Q: What does PBE give for Ce2Ir4Si3P (No. 99)?
A: The E_f is -1.02 eV atom⁻¹.

Q: What does the RPA on formation and cohesion (on PBEsol's orbitals) give for SrGa4 (No. 139)?
A: The ΔE_f^RPA is -0.44 eV atom⁻¹ and the RPA cohesive energy is 2.86 eV atom⁻¹.

Task: estimate the r2SCAN result for Th3Ge2Se2 (No. 199).
Answer: density 9.29 g/cm3, energy relative to competing phases 4 meV/atom, atomization energy per atom 5.77 eV atom⁻¹ and D(E_F) 0.186 per eV per atom

Q: What does r2SCAN give for GdReOs (Cmcm)?
A: The magnetic moment is 2.31 μB/atom.

Q: What does r2SCAN give for Ta3Ni4Rh2Ga3 (No. 139)?
A: The bulk modulus B_0 is 222 GPa.

Q: What does r²SCAN+U give for CoSiO3 (No. 148)?
A: The calculated E_gap is 3.27 eV.

Task: estimate the r2SCAN result for Re3N (No. 187).
Answer: calculated E_gap 0.00 eV

Q: What does r2SCAN give for SrZnSi2N4 (No. 182)?
A: The magnetic moment is 0.00 μB/atom.

Q: What does r2SCAN give for Li3U4O12 (No. 204)?
A: The density is 7.53 g/cm3, the energy relative to competing phases is 30 meV/atom, the atomization energy per atom is 6.38 eV atom⁻¹ and the D(E_F) is 0.76 per eV per atom.

Q: What does an optimally tuned hybrid with spin-orbit coupling give for Tl2SnBr6 (No. 225)?
A: The calculated E_gap is 3.12 eV.

Q: What does PBEsol+DMFT at 600 K give for MnPdF4 (Pmn21) (double counting: following, kelvin: 600)?
A: The magnetic-ion contribution to the states at the poorer edge of the DMFT gap (0 if there is no gap or a wide band sets it) is 78 %.

Task: estimate the HSE06 result for RbCdBr3 (No. 140).
Answer: calculated E_gap 2.51 eV